hexagonal CrN2 [P-6m2, no. 187] was studied in r²SCAN (remark: without LO-TO splitting), where its highest Γ-point phonon frequency equals 1158 cm⁻¹. Zn2Mg2SeTe3 [R3m] (+2% uniaxial strain along [11-20]) was studied in GGA-PBEsol (remark: without LO-TO splitting), where its highest Γ-point phonon frequency equals 286 cm⁻¹.